Calculated properties

With DFT-PBEsol, we obtain for tetragonal TiVAl₂(110) surface (P4/mmm) (thickness t = 7.7 Å) a density of electronic states g(E) within roughly 0.2 eV on either side of the Fermi level of 0.898 states/eV per atom.
Calculations on monoclinic Nb₄Au(001) surface (C2/m) (thickness t = 5.4 Å) with DFT (r2SCAN) yield a density of electronic states g(E) within roughly 0.2 eV on either side of the Fermi level of 1.032 states/eV per atom.